Simulation summary

Task: estimate the r2SCAN+rVV10 result for monoclinic KAcSiSe4 (#11).
Answer: NN Si–Se separation 2.24 Å, NN Ac–Se separation 3.10 Å and NN K–Se separation 3.34 Å

Task: estimate the r2SCAN+rVV10 result for monoclinic C13H13NO2 (#4).
Answer: NN H–N separation 1.01 Å, NN C–H separation 1.08 Å, NN C–O separation 1.36 Å and NN C–N separation 1.39 Å